DFT results

Q: What does r2SCAN+rVV10, from the Fermi surface give for AuSe2 [P-3m1]?
A: The mean plasma frequency is 7.81 eV.

Q: What does r2SCAN, from the Fermi surface give for CsPd3HgS2 [R-3m]?
A: The mean plasma frequency is 3.65 eV.

Q: What does r2SCAN+rVV10, from the Fermi surface give for Th3C5 [C2]?
A: The mean plasma frequency is 4.38 eV.

Q: What does r2SCAN, from the Fermi surface give for Y2Cu2Al [Cmmm]?
A: The mean plasma frequency is 4.21 eV.

Q: What does r2SCAN, from the Fermi surface give for La2RuCuI [R3m]?
A: The mean plasma frequency is 1.98 eV.

Q: What does r2SCAN, from the Fermi surface give for Os2MnAl [Fm-3m]?
A: The mean plasma frequency is 2.94 eV.

Task: estimate the r2SCAN, from the Fermi surface result for Fe2IrZn [P4/mmm].
Answer: mean plasma frequency 1.33 eV

Q: What does r2SCAN+rVV10, from the Fermi surface give for Y2Re2I [R-3m]?
A: The mean plasma frequency is 2.29 eV.

Q: What does r2SCAN+rVV10, from the Fermi surface give for Fe3Rh2Ge [P-3m1]?
A: The mean plasma frequency is 4.45 eV.

Q: What does r2SCAN, from the Fermi surface give for PdSbSe [P213]?
A: The mean plasma frequency is 2.93 eV.

Task: estimate the r2SCAN+rVV10, from the Fermi surface result for PdSeCl [P42/mmc].
Answer: mean plasma frequency 4.51 eV

Q: What does r2SCAN+rVV10, from the Fermi surface give for bismutohauchecornite (Bi2Ni9S8)?
A: The mean plasma frequency is 2.13 eV.

Q: What does r2SCAN, from the Fermi surface give for LuRuB2 [Pnma]?
A: The mean plasma frequency is 2.09 eV.

Task: estimate the r2SCAN, from the Fermi surface result for RaBa3N [Cmcm].
Answer: mean plasma frequency 1.76 eV

Q: What does PBE, from the Fermi surface give for LuNiIrB [C2]?
A: The mean plasma frequency is 2.19 eV.

Q: What does PBE, from the Fermi surface give for CeNiBe [P-62m]?
A: The mean plasma frequency is 2.79 eV.

Task: estimate the r2SCAN+rVV10, from the Fermi surface result for Co3Ge2Si [P6/mmm].
Answer: mean plasma frequency 5.19 eV

Q: What does r2SCAN, from the Fermi surface give for TaNb2O3 [P4/mmm]?
A: The mean plasma frequency is 5.28 eV.

Q: What does r2SCAN, from the Fermi surface give for ThZrCo2Ge4 [Immm]?
A: The mean plasma frequency is 2.71 eV.

Q: What does r2SCAN, from the Fermi surface give for CsGa7 [R-3m]?
A: The mean plasma frequency is 2.55 eV.

Q: What does r2SCAN+rVV10, from the Fermi surface give for Ni4Bi13I6 [Immm]?
A: The mean plasma frequency is 2.38 eV.

Task: estimate the r2SCAN, from the Fermi surface result for ZrTe3 [P21/m].
Answer: mean plasma frequency 3.86 eV

Q: What does r2SCAN+rVV10, from the Fermi surface give for CuAg4Al8 [I4mm]?
A: The mean plasma frequency is 6.75 eV.

Q: What does r2SCAN, from the Fermi surface give for Ti2Ga [P63/mmc]?
A: The mean plasma frequency is 3.27 eV.